* GeSi5 (No. 11), (001) surface, 9.5 Å film, hydrogen-capped: DFT (r2SCAN) EA 3.61 eV